cubic RuSi (Pm-3m), Ga diffusion via vacancies, Si-site substitutional–vacancy pair, vacancy also on the Si site by DFT (r2SCAN) (remark: not checked against measurements; activation energies built on it missed their lab check) → activation energy for migration in three dimensions 1.86 eV, maximum saddle-point energy of the dopant-moving jumps, with the lowest dopant–vacancy pair as zero 1.86 eV